First-principles data

Q: What does DFT (PBEsol) give for Li2AlInSe4 (#82)?
A: The minimum optical phonon frequency ω_min at the Γ point (imaginary modes negative) is 63.88 cm^-1, the mean high-frequency relative permittivity is 5.607, the isotropically averaged refractive index n(λ → ∞) is 2.368 and the birefringence n∥ − n⊥ relative to the optic axis is 0.072.